monoclinic KO3Cl (space group P21/m), (010) surface, 14.0 Å film
functional: r²SCAN
ionization potential: 6.9 eV

InGaSSe, sheet
functional: PBEsol+D3
ionization potential: 5.9 eV

monoclinic HfZrSeS5 (space group Pm), sheet, 2 layers
functional: HSE06@PBE
remark: doubtful
ionization potential: 6.1 eV

rhombohedral ordered AlSe0.5S0.5 (space group R3m), sheet, 1 layer
functional: PBE+D3(BJ)
ionization potential: 6.1 eV